* Ca2Co2BSi [#71]: DFT-PBEsol N(E) within ~0.2 eV of E_F 0.502 states/eV per atom
* phi-AgIn2 [I4/mcm], -1% biaxial strain in the (001) plane: LDA (VWN) N(E) within ~0.2 eV of E_F 0.391 states/eV per atom
* AuIn [P63/mmc]: TM N(E) within ~0.2 eV of E_F 0.419 states/eV per atom, average Fermi velocity 10.21 10⁵ m/s
* AgInSe2 [R-3m], +0.75% biaxial strain in the (11-20) plane: r2SCAN+D4 N(E) within ~0.2 eV of E_F 0.218 states/eV per atom, average Fermi velocity 3.480 10⁵ m/s, strain energy per atom 0.857 meV/atom, direction-averaged in-plane stress σ_ip (positive for tension) 0.816 GPa
* TiMoSi2 [C2/m], on the lattice of TiNbSi2: DFT-PBEsol N(E) within ~0.2 eV of E_F 0.686 states/eV per atom, average Fermi velocity 4.475 10⁵ m/s, Drude plasma energy ħω_p averaged over directions 5.516 eV, orientationally averaged ρλ figure of merit 8.655 10⁻¹⁶ Ω m²
* TaHfWMo [#216], keeping the TaNbWMo lattice: WC N(E) within ~0.2 eV of E_F 1.090 states/eV per atom, average Fermi velocity 5.773 10⁵ m/s
* Pt3Ni3Ge2Si [#189]: SG4 N(E) within ~0.2 eV of E_F 0.284 states/eV per atom
* WN [Cm]: AM05 N(E) within ~0.2 eV of E_F 0.132 states/eV per atom
* 1T-GeTe2: BEEF-vdW N(E) within ~0.2 eV of E_F 0.643 states/eV per atom, average Fermi velocity 9.532 10⁵ m/s
* EuIr3B2 [P6/mmm]: LDA (VWN) N(E) within ~0.2 eV of E_F 0.946 states/eV per atom, near-E_F spin polarization 76.53 %, maximum local spin moment 6.600 μB
* L12 TaRh3 [#221], uniaxially strained by -1.2% along [001]: DFT-r2SCAN N(E) within ~0.2 eV of E_F 0.485 states/eV per atom, average Fermi velocity 5.622 10⁵ m/s, strain energy per atom 2.166 meV/atom, uniaxial stress (tension positive) -4.012 GPa
* TaPd5 [Cmmm]: WC N(E) within ~0.2 eV of E_F 0.527 states/eV per atom
* WTaGeSi3 [#8]: DFT-HSE06 N(E) within ~0.2 eV of E_F 0.195 states/eV per atom
* AuIn2Sn2Sb [#166]: DFT (LDA) (remark: doubtful) N(E) within ~0.2 eV of E_F 0.409 states/eV per atom
* BSi2As [I-42d], on the lattice of BSi2P: DFT (LDA) N(E) within ~0.2 eV of E_F 0.037 states/eV per atom
* AgAl7 [#12]: DFT-HSE06 N(E) within ~0.2 eV of E_F 0.309 states/eV per atom
* SnTe [P42/mmc]: rev-vdW-DF2 N(E) within ~0.2 eV of E_F 0.720 states/eV per atom
* Y2Ni2Cu [#71]: v2-sregTM N(E) within ~0.2 eV of E_F 0.596 states/eV per atom
* SmBi2O4Cl [P4/mmm]: DFT-PBEsol N(E) within ~0.2 eV of E_F 0.744 states/eV per atom, near-E_F spin polarization 99.47 %, maximum local spin moment 4.965 μB
* V3S5Se [#156]: rVV10+SOC N(E) within ~0.2 eV of E_F 0.488 states/eV per atom, maximum local spin moment 0.782 μB, largest absolute orbital contribution to an atom's magnetic moment 0.007 μB
* TaTiNb4Si4 [#83], -0.5% equibiaxial strain in (001): LDA (VWN) N(E) within ~0.2 eV of E_F 0.555 states/eV per atom
* VFe2 [#139]: DFT (LDA) (remark: doubtful) N(E) within ~0.2 eV of E_F 0.757 states/eV per atom, average Fermi velocity 3.260 10⁵ m/s, near-E_F spin polarization 9.04 %, maximum local spin moment 1.975 μB
* Sn3Ge4C [#156], uniaxially strained by +1% along [0001]: DFT-HSE06 (remark: doubtful) N(E) within ~0.2 eV of E_F 0.091 states/eV per atom
* Hf2Ge [I4/mcm], +4.5% uniaxial strain along [100]: DFT-HSE06 (remark: doubtful) N(E) within ~0.2 eV of E_F 0.311 states/eV per atom